Computed values

Crystal & Case & Functional & Remark & Result \\
\hline
AB-type thermal ALD of Mo on Mo(110) (A = Mo(PhMe)2, B = N2H4) & doses: 10 Pa for 2 s then 100 Pa for 10 s, with 5 s purges & a mean-field microkinetic model on optB88-vdW//rev-vdW-DF2 (worse than guessing on published processes) & this model missed its lab check; the model has no sink for the precursor's carbon, so any that stays limits growth; saturation is unsure, as dense layers rebuild the surface; no growth of Mo, with solid MoN favoured; that may be false, as this functional puts deposition too far uphill & net Mo growth per cycle (200 °C) 0.00 atoms/nm² \\
thermal ALD of MoSi2 on Si-terminated tetragonal MoSi2(112) from MoBr4, then Si2H6 & doses: 10 Pa for 2 s then 100 Pa for 10 s, with 5 s purges & a mean-field microkinetic model on r²SCAN+rVV10//rev-vdW-DF2 (worse than guessing on published processes) & this model missed its lab check; growth from the precursor alone may be false; some by-products' volatility is assumed; saturation is unsure, as dense layers rebuild the surface; no growth of MoSi2; that may be false, as this functional puts deposition too far uphill & net Mo growth per cycle (100 °C) 0.00 atoms/nm²; net Si growth per cycle (100 °C) 0.00 atoms/nm²; net Mo growth per cycle (200 °C) 0.00 atoms/nm²; net Si growth per cycle (200 °C) 0.00 atoms/nm² \\